Computed values

When Nb3WS8 (R3m) is calculated with r²SCAN+D3(BJ), the near-Fermi-level density of states (DOS, window half-width ≈ 0.4 eV) is 0.529 states/eV per atom.
We ran r2SCAN on Cd6S2Se3Te (P3m1) and found that its calculated E_g is 0.39 eV.
When monoclinic Cd₂ZnSeSTe (C2, No. 5) is calculated with HSE06, the average bond length from S to its 4 closest atoms is 2.525 angstrom and the average bond length from Se to its 4 closest atoms is 2.632 angstrom.
We ran r²SCAN+SOC on trigonal PdCuSb₂ (P3̄m1, No. 164) and found that its cell volume per atom is 20.1 Å³/atom.
When trigonal InGa₂Al₃Sb₆ (P3m1, No. 156) (+2% (112̄0) biaxial strain, out-of-plane dimension fixed) is calculated with PET-MAD-S 1.6+D3(BJ) (machine-learned potential), the strain energy E_s is 8.512 meV atom⁻¹ and the direction-averaged in-plane stress σ_ip (positive for tension) is 2.208 GPa.
When orthorhombic Sc₃GaO (Pmmm, No. 47) is calculated with optB88-vdW (remark: doubtful: it includes the strain energy of another functional's geometry), the formation energy per atom is -1.64 eV atom⁻¹.
We ran PBEsol on triclinic Ge₃Se₅O (P1, No. 1) and found that its electron band mass is 0.62 mₑ.
When spinel cadmium gallate is calculated with PET-MAD-S 1.6 (machine-learned potential), the cell volume per atom is 11.4 Å³/atom.
We ran PET-OMAD-S (machine-learned potential) on cubic ScCu₄Ga (F4̄3m, No. 216) and found that its cell volume per atom is 13.4 Å³/atom.
When LaPdAs (I41md) is calculated with PBEsol, the formation energy per atom is -1.22 eV atom⁻¹.
Experiment gives Al0.5In0.5P (alloy, F-43m) a smallest direct gap of 2.61 eV (film, 6e+17 carriers per cm³, p-type cladding layer in laser structure, photoreflectance). We ran HSE06 on CuPt-ordered InAlP₂ (R3m, No. 160) (external pressure of 1 GPa) and found that its calculated direct band gap is 2.504 eV.
When cubic potassium hexafluorotantalate (KTaF₆) (Fm3̄m, No. 225) is calculated with SCAN, the cell volume per atom is 23.1 Å³/atom.